First-principles data

substitutional Ga on Si site 1 of plane 5, with 4 Si nearest neighbors, in sample 2 of an amorphous Ti0.50Si0.50 contact to Si / r2SCAN (VASP, relaxed) / segregation energy ΔE_seg vs. bulk -0.595 eV / electron barrier height shift 0.790 eV / dopant-induced volume change 1.12 Å³